DFT results

[r2SCAN] ScTi2InC (space group P4/mmm): ⟨V_Bader⟩(Sc) = 10.8 Å^3, ⟨V_Bader⟩(Ti) = 11.9 Å^3, ⟨V_Bader⟩(In) = 31.3 Å^3, ⟨V_Bader⟩(C) = 15.4 Å^3
[r2SCAN] Ti10CuSn7 (space group P-31m): ⟨V_Bader⟩(Ti) = 12.4 Å^3, ⟨V_Bader⟩(Cu) = 17.2 Å^3, ⟨V_Bader⟩(Sn) = 27.0 Å^3
[r2SCAN] LaMgAg2 (space group Fm-3m): ⟨V_Bader⟩(La) = 22.8 Å^3, ⟨V_Bader⟩(Mg) = 9.3 Å^3, ⟨V_Bader⟩(Ag) = 31.2 Å^3
[r2SCAN] BaIrIn6 (space group P4/mmm): ⟨V_Bader⟩(Ba) = 29.0 Å^3, ⟨V_Bader⟩(Ir) = 26.2 Å^3, ⟨V_Bader⟩(In) = 25.8 Å^3
[r2SCAN+rVV10] BaGeP (space group Pmma): ⟨V_Bader⟩(Ba) = 27.2 Å^3, ⟨V_Bader⟩(Ge) = 26.6 Å^3, ⟨V_Bader⟩(P) = 30.6 Å^3
[r2SCAN] Fe2AsP3 (space group Pm): ⟨V_Bader⟩(Fe) = 9.8 Å^3, ⟨V_Bader⟩(As) = 15.6 Å^3, ⟨V_Bader⟩(P) = 14.6 Å^3
[r2SCAN+rVV10] rhombohedral Bi: ⟨V_Bader⟩(Bi) = 35.5 Å^3
[r2SCAN] CeRu2Si2 (space group I4/mmm): ⟨V_Bader⟩(Ce) = 19.3 Å^3, ⟨V_Bader⟩(Ru) = 19.0 Å^3, ⟨V_Bader⟩(Si) = 14.2 Å^3